DFT results

compound & symmetry & theory & hydrostatic bulk modulus [GPa] \\
\hline
CeRh$_{2}$Ge$_{2}$ & I4/mmm & r²SCAN & 120 \\
zinc diacetate dihydrate (C$_{4}$H$_{10}$O$_{6}$Zn) & C2/c & r2SCAN+rVV10 & 13.5 \\
Ruddlesden-Popper Ca$_{4}$Ti$_{3}$O$_{10}$ & - & r²SCAN & 165 \\
Ti2S3 & C2/m & r²SCAN & 78.7 \\
InSbTe$_{3}$ & Pnma & r2SCAN+rVV10 & 16.2 \\
Sc$_{4}$ON & Imma & r²SCAN & 112 \\
AgInGe$_{2}$O$_{6}$ & C2/c & r²SCAN & 89.7 \\
Ba5SiO4Cl6 & C2/c & r²SCAN & 35.6 \\